Simulation summary

compound  symmetry  case  method  result  lab value
Ca1 Ni1 Si2  Cmcm  (1 3 1) facet, non-spin-polarized  r2SCAN  workfunction 3.9 eV  -
MgMoO3  P-1  -  r2SCAN  site magnetic moment (max.) 0.23 μB; saturation magnetisation μ_0M_s 0.00 T; energetic preference for ferromagnetism over the lowest-lying alternative ordering -106 meV per magnetic atom  -
Pd2Cu5  P6/mmm  (10-10) surface  PBE  surface formation energy 1.3 J/m^2  -
Mo1 O5 Sn1  P-1  -  r2SCAN  theoretical density 5.89 g/cc; E_hull (compound itself excluded from the hull) 60 meV atom⁻¹; cohesive energy of the solid 5.22 eV/atom  -
Cl12 Li2 Pb1 Zn3  P2/m  -  rev-vdW-DF2  volume per atom 24 A^3/atom  -
Ga3 Sn1 Zr2  Pmma  -  r2SCAN  formation energy per atom -0.5 eV/atom  -
ZnSe, doped with 10^18 cm⁻³ As, grown at 600 °C with anion share 0.1  -  -  VASP (PBEsol)  decimal logarithm of the hole number density per cubic centimetre 16.96; log10 of the compensating charge density in cm⁻³ 13.99; supersaturation expressed as a chemical potential difference -0.129 eV  -
GdIBrCl  C2/m  -  r2SCAN+rVV10  theoretical density 5.58 g/cc; E_hull (compound itself excluded from the hull) 20 meV atom⁻¹; cohesive energy of the solid 4.25 eV/atom  -
Cu1 Sc1 Si1  Pnma  -  r2SCAN  theoretical density 4.87 g/cc; E_hull (compound itself excluded from the hull) -42 meV atom⁻¹; cohesive energy of the solid 4.89 eV/atom; density of states at the Fermi level 0.30 per eV per atom  density = 4.81 g/cm³ (TiNiSi type, X-ray density, X-ray diffraction)
magnesium gallate  R3m  -  evGW0  computed band gap Eg 5.5 eV  -
B14 Ta6 Zr1  P6/m  compare: mixture  RPBE against the same mixture  RPBE formation energy with respect to the mixture of competing phases 45 meV atom⁻¹  -
Ga2In2As3Sb-on-SiGe3 stack (SiGe3 strain −1.2%, cation-first sequence)  -  -  PBEsol  magnitude of the barrier strain 7.30 %  -
Ar1 As4 Ne1 O6  P6/mmm  -  vdW-DF3-opt2  formation energy per atom -1.0 eV/atom  -
ScB6S4  R-3  -  r2SCAN  K0 109 GPa  -
Ag2 Ca3 Si4  P-62m  -  r2SCAN  formation energy per atom -0.5 eV/atom  -
LaAlN2  I-42d  neutral N vacancy, N-rich  r2SCAN  E_f 4.2 eV  -